First-principles data

When CH₃CH₂CH₂CH₃ adsorbed on the Al-terminated θ-CuAl₂(001) surface is calculated with rev-vdW-DF2 (remark: this method missed its lab check), the adsorption energy (negative if bound) is -0.36 eV and the formation energy (against CH4(g) and H2(g)) is 1.60 eV.
When thermal ALD growth of Ir on Ir(111) from alternating pulses of [Ir(Me-amd)(CO)₂] and Si₂H₆ (doses: 10 Pa for 2 s then 100 Pa for 10 s, with 5 s purges, Me-amd: N,N'-dimethylacetamidinate) is calculated with a mean-field microkinetic model on r2SCAN+rVV10//rev-vdW-DF2 (worse than guessing on published processes) (remark: this model missed its lab check; the model has no sink for the precursor's carbon, so any that stays limits growth; no growth of Ir, with solid Si3N4 favoured; that may be false, as this functional puts deposition too far uphill; not yet steady), the net Ir growth per cycle (100 °C) is 0.0075 atoms/nm² and the net Ir growth per cycle (200 °C) is 0.13 atoms/nm².
When the aqueous cleavage of the Si-Si bond of SiF-Si across the dimer of a nine-atom cage cut from Si(100) and capped with H (a cluster model of silicon) by OH⁻ (3 further explicit waters, etchant at 1 mol/L, associative path) is calculated with r2SCAN-D4/SMD//B3LYP-D4 (remark: this method missed its lab check), the Gibbs energy of the product complex relative to the separated reactants (25 °C) is -108.5 kJ/mol.
When a stack of SiO2 on Ge(001) (interface 2) is calculated with DFT-r2SCAN (remark: one small model of the interface; the same calculation in HSE06 missed its lab check), the valence band offset (VBM of Ge less that of amorphous SiO2) is 3.09 eV and the conduction band offset (CBM of amorphous SiO2 less that of Ge) is 3.01 eV.